Computed values

Compound; System; Functional; Remark; Result
β-phase Si₃N₄ (0001) surface functionalized with OH at 6.0 groups/nm² and NH at 6.0 groups/nm²; etch step (*N)2(*NH)Si(OH) + HF(g) + NH3(g) → (*N)2(*NH)SiF + H2O(g) + NH3(g) (HF replacing OH, with NH3 as the proton's relay), periodic slab with a lateral area of 1.50 nm²; HSE06-D3(BJ)//r²SCAN+rVV10 with a ωB97M-V cluster correction; "r2SCAN+rVV10 missed its lab check on barriers; a higher saddle may lie on the way; a lower path may exist; the saddle covers only a later part of the step; the saddle covers only part of the step; the surface is metastable, as it has a lower form"; backward barrier from the surface-bound products 1.40 eV
near-interface O vacancy in HfO₂/Si(001); 1.1 Å into the amorphous HfO2 from interface 1, the upper (001) face of Si against HfO2, total charge 0, reaction: the O vacancy + H2 → 2 H on its cations; HISS; "one path at one site in one model; the bonds that change differ from those named; an end point may not be fully relaxed; more than one step, with one saddle converged; the path dips below its end; not checked against measurements"; energy of the transition state relative to the final state 1.16 eV
α-cristobalite SiO2(101) with 4.9 single silanols per nm²; etch step (*NH)SiF2(CH3) + HCl(g) → *NH2 + SiClF2(CH3)(g) (HCl breaking the last Si-N back bond), 1.63 nm² cell; r²SCAN+rVV10; "this method missed its lab check on barriers; a higher saddle may lie on the way; the saddle covers only a later part of the step; the saddle covers only part of the step"; backward barrier from the surface-bound products 0.54 eV
O vacancy near the SiO₂/strained-Si₀.₇₅Ge₀.₂₅(001) interface, strain set by Si; 0.9 Å into the Si0.75Ge0.25 from interface 1, total charge 0, reaction: Si-Si + H2O → Si-OH + H-Si; DFT-HSE06; "one path at one site in one model; the bonds that change differ from those named; not checked against measurements"; energy of the transition state relative to the final state 1.42 eV